Simulation summary

WC predicts that ZnCdSn2O6 (R3) (remark: doubtful: it includes the strain energy of another functional's geometry) has an energy of mixing from ZnSnO3 and CdSnO3 in the R3c structure of 12.96 meV/atom.